Simulation summary

Formula	System	Theory	Remark	Solute binding energy at the most stable site relative to an interstitial site in bulk Mo, negative if bound [eV]
B at the Σ13 (431)[-111] symmetric tilt grain boundary in bcc Mo	one solute atom per 1.01 nm²	r2SCAN meta-GGA	this method missed its lab check	-2.60